Mg2Pd2In in Immm
functional: r2SCAN
nearest neighbours (Pd–Pd): 2.65 Å
nearest neighbours (Pd–In): 2.67 Å
nearest neighbours (Mg–Pd): 2.73 Å

tetragonal CuAu4Al3 in I4/mmm
functional: r2SCAN
states at the Fermi level: 0.22 per eV per atom

orthorhombic potassium metatitanate in Cmcm
functional: r2SCAN
hole mass (along c): 1.0 m_e
hole mass (along b): 3.1 m_e

tetragonal Y5GaSi2 in I4/mcm
functional: r2SCAN
net magnetic moment: 0.06 μB per atom

monoclinic CuInF5 in C2/c
functional: r2SCAN
distance to the next valence band of its spin: 0.00 eV

cubic antiperovskite Ca3SbN
functional: r2SCAN
nearest neighbours (Ca–N): 2.42 Å
nearest neighbours (Ca–Sb): 3.43 Å

monoclinic TcPoF6 in C2/m
functional: r²SCAN+rVV10
sizes of spin moments (with spin-orbit coupling, Tc): 1.64 μB

rhombohedral PbAc2Br2 in R-3m
functional: r²SCAN+rVV10
electron mass (in the ab plane): 0.29 m_e
electron mass (along c): 0.97 m_e

tetragonal La2Zn3Al5 in P-4m2
functional: r2SCAN
permittivity at 633 nm (ε1): -5.8
permittivity at 633 nm (ε2): 28

AgPd2F6 in C2/m
functional: r2SCAN
hole mass (at 7° from the normal to the bc plane): 1.9 m_e
hole mass (at 7° from c): 4.9 m_e
hole mass (along b): 5.3 m_e

orthorhombic ZrTaFe in Imma
functional: r2SCAN
volume: 17.4 Å³ per atom

tetragonal Ag4Zn4Al in I4/mmm
functional: r2SCAN
elastic constant (C11): 153 GPa
elastic constant (C12): 68.0 GPa
elastic constant (C13): 100 GPa
elastic constant (C33): 112 GPa
elastic constant (C44): 61.7 GPa
elastic constant (C66): 30.8 GPa